Q: What does GGA-PBEsol give for Al2SiS [I-42d]?
A: The computed largest energy gap near the Fermi level is 1.027 eV and the computed energy separation between the highest filled and lowest empty states is 1.027 eV.

Task: estimate the r²SCAN result for a (100)-oriented Ca2Pd3Sb2 surface [C2/m] (t_film = 9.9 Å).
Answer: D(E) averaged from about 0.2 eV below to about 0.2 eV above EF 0.472 states/eV per atom

Task: estimate the r2SCAN+rVV10 result for the (10-10) surface of Pb4S2SeTe [R-3m] (5.0 Å film).
Answer: electron affinity (EA) 3.8 eV

Q: What does HISS give for the neutral iridium self-interstitial in Ir3La7 [P63mc] (40-site supercell)?
A: The D(E) averaged from about 0.4 eV below to about 0.4 eV above EF is 0.816 states/eV per atom.

Q: What does r²SCAN give for selenium-site phosphorus (site 1 of 2) in Hg4SSe3 [Pmm2] (on 1 of 12 sublattice sites)?
A: The energy of substitution is 1.3 eV.

Q: What does LDA give for PdSnTi6 [Pm-3]?
A: The D(E) averaged from about 0.4 eV below to about 0.4 eV above EF is 1.273 states/eV per atom.

Task: estimate the HSE12 result for a (11-20)-oriented LuNaSe2 surface [R-3m] (t_film = 10.0 Å).
Answer: electron affinity (EA) 2.5 eV

Q: What does vdW-DF3-opt2 give for a neutral In vacancy (site 3 of 8) in In8P4As3Sb [Cm] (32-atom cell, from the pure elements) (remark: doubtful: it includes the strain energy of another functional's geometry)?
A: The E_f is 3.4 eV.

Q: What does vdW-DF-cx give for a neutral Fe vacancy in ZrFeCo4 [F-43m] (24-atom cell, from the pure elements) (remark: doubtful: it includes the strain energy of another functional's geometry)?
A: The E_f is 2.1 eV.

Q: What does r²SCAN give for ClHgI3In2Pb [Cm]?
A: The me* is 0.37 m_e.

Task: estimate the GGA-PBEsol result for a (10-10) surface slab of BiNa3Sb2Sr3 (~14 Å thick, indexed on the ordered crystal's axes).
Answer: VBM depth below vacuum 2.8 eV

Q: What does r²SCAN give for CuF3Tl [I4/mcm]?
A: The formation enthalpy is -1.8 eV per atom.

Task: estimate the r²SCAN result for a (110)-oriented PPdRu surface [F-43m] (t_film = 9.8 Å).
Answer: work function φ 4.7 eV

Task: estimate the HSE06+D3 result for a 2D form of Br2PtSe2 [C2/m] (N = 3 layers).
Answer: computed electronic band gap 1.3 eV

Task: estimate the HSE result for aluminum-site lithium in silver aluminium telluride [I-42d] (on 1 of 8 sublattice sites).
Answer: energy of substitution 1.5 eV

Q: What does r2SCAN+D3(BJ)-ATM+SOC give for hafnium-site vanadium in Hf4PSi [P4/mcc] (on 1 of 16 sublattice sites)?
A: The D(E) averaged from about 0.4 eV below to about 0.4 eV above EF is 0.422 states/eV per atom.